Computed values

compound  space group  functional  occupied Rb p-band center [eV]  F p-band minimum minus Rb p-band maximum [eV]
F₆K₂RbSc  P2₁/c  r2SCAN  -6.72  4.86